Within DFT (PBEsol), randomly placed Cl atoms on N sites in TaN in P-6m2 (5.9 per 100 lattice sites, or 12% of the N sites) is found to have a shortest distance from Cl to the nearest Cl of 2.78 Å, a shortest distance from Cl to the nearest N of 2.86 Å, a shortest distance from Cl to the nearest Ta of 2.30 Å, a shortest distance from N to the nearest N of 2.82 Å, a shortest distance from N to the nearest Ta of 2.11 Å and a shortest distance from Ta to the nearest Ta of 2.59 Å.